DFT results

Na4TlI3Br2 (space group C2/m) by HSE06 => calculated smallest direct band-gap energy E_g,dir 3.69 eV